Computed values

At the r2SCAN+D3(BJ) level, a (010)-oriented AgBiSe3Sr surface (P2_1/m) (10.4-Å-thick slab) shows a surface energy of 0.65 J m-2.
According to N12, a (11-20)-oriented As3Ga4InN2 surface (R3m) (7.4-Å-thick slab) (remark: doubtful: it includes the strain energy of another functional's geometry) has a surface energy of -0.16 J m-2.
At the HISS level, a (11-20)-oriented AgCuF6 surface (R-3) (13.1-Å-thick slab) (remark: doubtful: it includes the strain energy of another functional's geometry) shows a surface energy of 0.62 J m-2.
According to r2SCAN, a (001)-oriented Fe2Ir surface (Cmcm) (4.0-Å-thick slab) (remark: not the ground state; doubtful: it includes the strain energy of another functional's geometry) has a surface energy of 1.38 J m-2.